DFT results

| compound | symmetry | method | result |
|---|---|---|---|
| Sr<sub>2</sub>Pt | Fm-3m | DFT-r2SCAN | lightness in the CIE L*a*b* color space 87; CIE a* -15; b* (CIELAB color) 23; C* (CIELAB color) 27 |
| cobalt diarsenide | Pbca | r²SCAN shifted to the HSE06 gap | refractive index n<sub>a</sub> at 589 nm 5.22; refractive index n<sub>b</sub> at 589 nm 5.23; refractive index at 589 nm for light polarized along c 5.74 |
| La<sub>4</sub>Zn<sub>3</sub>Al | R-3m | DFT-r2SCAN | 5d-projected local density of states at the Fermi level per eV per lanthanum atom 1.47; 4f-projected local density of states at the Fermi level per eV per lanthanum atom 0.15; 3d-projected local density of states at the Fermi level per eV per zinc atom 0.019; 3p-projected local density of states at the Fermi level per eV per aluminum atom 0.64 |
| CuMg<sub>2</sub>IrO<sub>6</sub> | P2<sub>1</sub>/c | DFT-r2SCAN | calculated band-gap energy (incl. SOC) 0.00 eV |
| BaAg<sub>2</sub>Nb<sub>2</sub>O<sub>7</sub> | Imm2 | DFT-r2SCAN | bulk modulus 124 GPa |
| LaGa<sub>2</sub>Al | C2/m | DFT-r2SCAN | first-neighbor distance r(Ga–Ga) 2.49 Å; first-neighbor distance r(Ga–Al) 2.58 Å; first-neighbor distance r(La–Ga) 3.14 Å |
| Ti<sub>6</sub>IrHg | Pm-3 | DFT-r2SCAN | calculated band-gap energy 0.00 eV |
| Na<sub>4</sub>EuSi<sub>2</sub>Se<sub>6</sub> | C2 | r²SCAN+rVV10 | splitting between the top valence band and the next same-spin band 0.00 eV; energy distance to the opposite-spin VBM 2.27 eV |